Simulation summary

When the etch step (*Si)Si(OH)3 + HCl(g) → *SiH + SiCl(OH)3(g) (HCl breaking the last Si-Si back bond) on H/Si(111) at a coverage of one H on every top-layer Si atom (periodic slab with a lateral area of 1.15 nm²) is calculated with transition-state theory on HSE06-D3(BJ)//r2SCAN+rVV10 (remark: r2SCAN+rVV10 missed its lab check on barriers), the log10 of the rate of crossing the barrier in s⁻¹ (from the gas at 1 Torr, per free site, 25 °C) is -14.9, the log10 of the rate of crossing the barrier in s⁻¹ (from the gas at 1 Torr, per free site, 250 °C) is -7.8, the log10 of the rate of crossing the barrier in s⁻¹ (from the gas at 1 Torr, per free site, 600 °C) is -3.9, the log10 of the rate constant of crossing the barrier in s⁻¹ (from the adsorbed state, 25 °C) is -11.3, the log10 of the rate constant of crossing the barrier in s⁻¹ (from the adsorbed state, 250 °C) is -1.6 and the log10 of the rate constant of crossing the barrier in s⁻¹ (from the adsorbed state, 600 °C) is 3.5.
When the CH2OH* → CHOH* + H* step on the Ni-terminated δ-Ni2Si(100) slab (axes b < a < c) is calculated with harmonic transition-state theory on optB88-vdW//rev-vdW-DF2 (remark: the same calculation in rev-vdW-DF2 missed its lab check on barriers), the log10 of the forward rate constant in s⁻¹ (200 °C) is 7.9, the log10 of the forward rate constant in s⁻¹ (300 °C) is 8.9, the log10 of the forward rate constant in s⁻¹ (400 °C) is 9.6 and the log10 of the backward rate constant in s⁻¹ (300 °C, per site at unit coverages) is 10.2.
When the aqueous complexation reaction [In(H2O)6]³⁺ + C4H2O4²⁻ = [In(C4H3O4)(OH)(H2O)4]⁺ + H2O (ligand, in any protonation state: maleate) is calculated with ωB97M-V/SMD//B3LYP-D4 with 12 explicit outer waters plus a DLPNO-CCSD(T) correction found without them (remark: the same calculation in ωB97M-V/SMD missed its lab check; the method's mean absolute error on like measurements is 2.3 log units), the log10 of the binding constant at 25 °C is 7.1.
When the reaction OH* + aniline → NHPh* + H2O on Cu2O(100) with 5.6×10¹⁴ cm⁻² bridging OH (copper native oxide model) (surface cell area 1.43 nm², p = 10 Pa) is calculated with transition-state theory on r2SCAN+rVV10 (remark: this method missed its lab check on sticking probabilities), the log10 of the net rate per site in s⁻¹, ignoring competing reactions (150 °C) is 2.6, the log10 of the net rate per site in s⁻¹, ignoring competing reactions (250 °C) is 1.9, the log10 of the net rate per site in s⁻¹, ignoring competing reactions (350 °C) is 1.5 and the log10 of the net rate per site in s⁻¹, ignoring competing reactions (450 °C) is 1.2.
We ran HSE06-D3(BJ)//r2SCAN+rVV10 on the reaction O-[C4H12NSi]* + MoO2Cl2 → O-MoOCl2(O[C4H12NSi])* at a full inhibitor layer of bis(dimethylamino)dimethylsilane (bound by SiMe2(NMe2)2 + H* → SiC4H12N* + C2H7N; 1.8 per nm²), less one molecule per cell, on a-Al2O3 with a surface OH coverage of 7.2 per nm² (lateral cell area: 1.11 nm²) (remark: not checked against measurements; one patch of a glass that a learned potential made; other bonds change too; the slab has a lower form) and found that its reaction energy (from the separated reactants to the adsorbed products) is -1.12 eV.
When an O atom (bonded to 4 Zn; 2.75 Å from the defect) at an O vacancy holding one H (charge +1; as H on metal; the missing O was bonded to 1 In, 1 Ga and 2 Zn; nearest metals Ga at 1.9 Å, Zn at 2.0 Å, In at 2.1 Å, Zn at 2.6 Å and Ga at 3.5 Å) in a-InGaZnO4 (cooling rate 270 K/ps) is calculated with LAK on r2SCAN geometries (remark: such values missed their lab check; a learned potential made the glass), the quadrupole coupling C_Q of ¹⁷O is -2.50 MHz.
When a Ga atom (bonded to 4 O; 3.67 Å from the defect) at an O vacancy holding one H (charge +1; as H on metal; the missing O was bonded to 2 In, 1 Ga and 1 Zn; nearest metals In at 2.1 Å, In at 2.2 Å, Ga at 2.2 Å, Zn at 2.6 Å and Zn at 3.6 Å) in amorphous In-Ga-Zn oxide (In:Ga:Zn = 1:3:2) is calculated with DFT-r2SCAN (remark: not checked against measurements; a learned potential made the glass; without the cell's charged background, about 0.2 eV higher per unit of positive charge; with the core hole its sign may differ), the initial-state Ga 1s binding-energy shift (relative to its element's mean in the defect-free film) is 0.26 eV and the initial-state Ga 1s binding-energy shift (relative to the same atom without the defect) is 0.08 eV.
When a surface Ti atom (bonded to 4 O and 2 F; 1.9 Å below the surface's top heavy atom; one of 6 alike) of fluorinated (110)-oriented rutile TiO2 with surface F densities of 5.2 nm⁻² (terminal) and 5.2 nm⁻² (bridging) is calculated with HSE06 ΔSCF on r2SCAN+rVV10 geometries (remark: its lab check passed, but had no case like this; one of several forms of this termination; the surface is metastable, as it has a lower form; its calibration, in a metal, may not carry over; less sure, as electrons probably drifted into a level that the hole pulls down; functionals disagree widely; less sure for a transition metal in a compound), the core-level Ti 2p3/2 binding energy (from the vacuum level, calibrated to one measured line) is 466.21 eV.
When an adlayer of atomic Cl on Co/Si-terminated CoSi(100) (1.17 nm² cell) is calculated with RPBE//rev-vdW-DF2 (remark: not checked against measurements), the mean formation energy per adsorbate (0.9 per nm², against Cl2(g)) is -1.71 eV, the mean formation energy per adsorbate (3.4 per nm², against Cl2(g)) is -1.69 eV, the mean formation energy per adsorbate (5.1 per nm², against Cl2(g)) is -1.66 eV, the mean formation energy per adsorbate (6.0 per nm², against Cl2(g)) is -1.53 eV and the mean formation energy per adsorbate (6.8 per nm², against Cl2(g)) is -1.43 eV.
When the gas-phase reaction [BH2Br]2 → 2 BH2Br is calculated with a collision-limit estimate on CCSD(T)//PBE0-D3(BJ) (remark: not checked against measurements), the log10 of an upper bound on the high-pressure rate constant in s⁻¹ (200 °C) is 8.6, the log10 of an upper bound on the high-pressure rate constant in s⁻¹ (300 °C) is 10.3 and the log10 of an upper bound on the high-pressure rate constant in s⁻¹ (400 °C) is 11.5.
When the band of the umbrella of CH3 bonded to Ru and Si (2 modes per cell) at the reacting site before the step Cl* + SiMe3* → SiMe3Cl (earlier: SiMe3Cl dissociates at its bond to Cl) on bare (0001)-oriented Ru (lateral cell size 1.0 nm²) is calculated with rev-vdW-DF2 (remark: not checked against measurements), the infrared intensity (per cell, field normal to the surface) is 1.3 km/mol.
When the protolytic elimination of HCl from ZnCl2 + N2H4 to form Zn(NH2NH)Cl in the gas phase is calculated with collision-limit rate theory on ωB97M-V//ωB97X-D3(BJ) (remark: this method missed its lab check on rates; no saddle was found, and the real rate may be far lower), the log10 of an upper bound on the rate constant in cm³ molecule⁻¹ s⁻¹ (100 °C, high-pressure limit) is -23.9, the log10 of an upper bound on the rate constant in cm³ molecule⁻¹ s⁻¹ (200 °C, high-pressure limit) is -20.6, the log10 of an upper bound on the rate constant in cm³ molecule⁻¹ s⁻¹ (300 °C, high-pressure limit) is -18.5 and the log10 of an upper bound on the rate constant in cm³ molecule⁻¹ s⁻¹ (400 °C, high-pressure limit) is -16.9.
When tetragonal ZrO2:Ti (P42/nmc, Ti at 6.25% of cations) (in-plane lattice fixed to the polar phase's (111) plane at -3% biaxial strain, most stable orientation of this phase, one Zr30Ti2O64 special quasirandom structure) is calculated with DFT (LDA) (remark: not checked against measurements; the tetragonal cell is distorted, and is tetragonal only on average), the shortest edge of the pseudocubic cell is 5.013 Å, the middle edge of the pseudocubic cell is 5.021 Å and the longest edge of the pseudocubic cell is 5.150 Å.
When the gas-phase reaction ZnH(OEt) → ZnH(OH) + C2H4 is calculated with transition-state theory on ωB97M-V//PBE0-D3(BJ) (remark: not checked against measurements), the log10 of the high-pressure rate constant in s⁻¹ (200 °C) is -14.7, the log10 of the high-pressure rate constant in s⁻¹ (300 °C) is -9.8 and the log10 of the high-pressure rate constant in s⁻¹ (400 °C) is -6.2.
We ran a collision-limit estimate on ωB97M(2)//PBE0-D3(BJ) on the gas-phase reaction Fe(MeCp)2 → Fe(MeCp) + MeCp (remark: not checked against measurements; far from the other functionals; a ground state's spin is unsure) and found that its log10 of an upper bound on the high-pressure rate constant in s⁻¹ (200 °C) is -46.1, its log10 of an upper bound on the high-pressure rate constant in s⁻¹ (300 °C) is -34.1 and its log10 of an upper bound on the high-pressure rate constant in s⁻¹ (400 °C) is -25.7.
When an O atom (bonded to 1 In and 2 Ga at 1.81 to 2.10 Å) in amorphous In-Ga-Zn oxide (In:Ga:Zn = 4:2:3) (defect-free, quenched sample 6) is calculated with HSE06 on r2SCAN geometries (remark: such values missed their lab check; a learned potential made the glass), the quadrupole coupling C_Q of ¹⁷O is 5.40 MHz.